Computed values

TiSnSSe$_{3}$ (space group Cm)
functional: HSE06+D3(BJ)
remark: doubtful
density of states within about 0.4 eV of the Fermi level: 0.145 states/eV per atom

MgYNi$_{2}$Si$_{2}$ (10-10) (space group P-3m1), 7.0 Å film
functional: MACE-MPA-0 (machine-learned potential)
surface energy: 1.82 J/m²

Sb$_{3}$TeSe (space group P2/m)
functional: r2SCAN
volume: 30.6 Å³ per atom

AuCuIn, film, in (001) orientation,, about 14 Å thick (on the ordered crystal's own axes), with Sn for the outermost In
functional: HISS
remark: doubtful
density of states within about 0.2 eV of the Fermi level: 0.304 states/eV per atom

In$_{4}$Al$_{3}$N$_{7}$ (space group I-4m2), substitutional Pb impurity at the In site ($\mathrm{Pb_{In}}$) (site 1 of 2), 25% Pb
functional: LC-ωPBE
theoretical widest gap near the Fermi level: 0.952 eV
theoretical gap between filled and empty levels: 0.000 eV

Zn$_{2}$SiO$_{4}$ (space group I-42d), substitutional Cr impurity at the Zn site ($\mathrm{Cr_{Zn}}$), 1 in 12
functional: WC
remark: doubtful
theoretical widest gap near the Fermi level: 1.810 eV
measured: undoped Zn2SiO4 (willemite, R-3): band gap 5.4 eV

BaSr$_{4}$Ca (1 1 0) (space group P4/mmm), 13.3 Å film
functional: HSEsol
remark: doubtful: it includes the strain energy of another functional's geometry
surface energy: 0.37 J/m²

LiZrRhPb (1 1 0) (space group F-43m), 11.5 Å film
functional: HISS+SOC
theoretical smallest direct gap: 0.234 eV

Ag$_{2}$ZnSiO$_{4}$ (space group Pc), substitutional As impurity at the O site ($\mathrm{As_{O}}$) (site 1 of 4), 1 in 16
functional: HLE16
net spin moment of the cell: 1 μB
largest spin moment on one atom: 0.332 μB

Cr3Si-type Nb$_{3}$Pt
functional: r²SCAN+SOC
density of states within about 0.4 eV of the Fermi level: 1.048 states/eV per atom

Ca$_{4}$Ni$_{3}$Bi$_{8}$ (space group P-4m2), neutral Ni vacancy ($\mathrm{V_{Ni}}$) (site 3 of 3), 30-atom cell
functional: HISS
density of states within about 0.4 eV of the Fermi level: 0.459 states/eV per atom

Ti$_{2}$Pd$_{2}$In, film, in (100) orientation,, about 11 Å thick (on the ordered crystal's own axes), with Pt for the outermost Pd
functional: HSE06
remark: doubtful: the cells may be in different spin or electronic states, so their differences needn't come from the stated change
net moment: 0.34 μB per atom